Calculated properties

formula	space group	system	method	remark	result	measured
O3-potassium chromium disulfide	-	(11$\bar{2}$0) surface plane, 3.6 Å slab	DFT (LDA)	-	net magnetic moment μ 0.8 μB per atom	-
Al$_{3}$AsSb$_{2}$	Cm, monoclinic	neutral aluminum vacancy (next to 1 As and 3 Sb), 30 atoms per supercell	DFT-r2SCAN	doubtful: the moment doesn't fit the electron count, so bands are partly filled on this k-mesh	net spin magnetisation per cell 1.25 μ_B; maximum site-projected spin moment 0.180 μ_B	-
In$_{2}$AlPAs$_{2}$	Imm2, orthorhombic	(010) surface plane, 18.7 Å slab	SCAN	-	theoretical energy gap 1.2 eV	-
IrNiGeSi	Pmn21	-	DFT-PBE	-	volume per atom 14 Å³/atom	-
Pb$_{2}$TiNbO$_{6}$	P4/mmm, tetragonal	neutral lead vacancy, 30 atoms per supercell	DFT-PBEsol	-	mean radial shift ⟨Δr⟩ of the defect's first neighbours (negative if inward) 0.046 Å; maximum host-atom displacement 0.211 Å	-
silicon diphosphide	Pbam, orthorhombic	neutral silicon interstitial, P-rich case, periodic cell with 48 atoms	PBEsol+D3	doubtful: it includes the strain energy of another functional's geometry	ΔE$_{f}$ 2.3 eV	-
molybdenum	Im$\bar{3}$m, cubic	(111) surface plane, 6.3 Å slab	DFT-PBEsol	-	E$_{surf}$ 3.5 J/m2	Mo (Im-3m): mean surface energy = 2.6 J/m²
AgCuGa$_{2}$O$_{4}$	P$\bar{6}$m2, hexagonal	(11$\bar{2}$0) surface plane, 4.5 Å slab	DFT-PBEsol	-	EA 4.3 eV	-
InAl3N4	P3m1	neutral N vacancy (site 3 of 4), 32-atom cell	HSE06+D4	-	theoretical max. energy gap near E$_{F}$ 2.146 eV; theoretical energy gap between occupied and unoccupied states 0.000 eV; net spin magnetisation per cell 1 μ_B; maximum site-projected spin moment 0.023 μ_B	-
WSSe	Cm, monoclinic	two-dimensional (2D) nanosheet, 2-layer slab	PBE+D3(BJ)	-	average distance from each atom to its closest neighbor 2.451 Å; vertical distance between the top and bottom atoms 9.576 Å; mean interlayer d-spacing 6.209 Å	-
GeSSe	P2/m	sheet, 3 layers	DFT (LDA)	-	WF 5.7 eV	-
4H-silicon carbide	-	-	BLYP	doubtful: it includes the strain energy of another functional's geometry	formation enthalpy -0.3 eV atom⁻¹	formation enthalpy = -66.6 kJ/mol (4H)